{"formula": "Ga7P4Sb3", "sg": "Cm", "case": "Cm-type order, 48% pairs of dissimilar atoms", "xc": "HSE06 hybrid DFT", "remark": "doubtful: it includes the strain energy of another functional's geometry", "energy difference ΔE with respect to the Cm arrangement having 52% dissimilar-atom pairs [meV per atom]": -2.974}